Simulation summary

At the r2SCAN meta-GGA level, SrBaSi2 [Amm2] shows a real part of the dielectric function at 633 nm of 11 and an imaginary part of the dielectric constant at a wavelength of 633 nm of 12.
At the r2SCAN meta-GGA level, Pt2RhYGe2 [P-3m1] shows a real part of the dielectric function at 633 nm of -4.8 and an imaginary part of the dielectric constant at a wavelength of 633 nm of 14.